DFT results

- monoclinic cadmium tin zinc oxide (CdSnZnO3) [P21/m, #11]: SevenNet-l3i5 (machine-learned potential) (remark: without LO-TO splitting) highest Γ-point phonon frequency 482 cm⁻¹
- tetragonal intermetallic Mg4AlSn [P4/mmm, #123]: PBEsol (remark: without LO-TO splitting) highest Γ-point phonon frequency 274 cm⁻¹
- monoclinic indium tantalum oxide (InTaO3) [C2/m, #12]: PBEsol (remark: without LO-TO splitting) highest Γ-point phonon frequency 905 cm⁻¹
- orthorhombic CrMnO8Sb2 [Cmmm, #65]: PET-OMat-S (machine-learned potential) (remark: not the ground state; without LO-TO splitting) highest Γ-point phonon frequency 714 cm⁻¹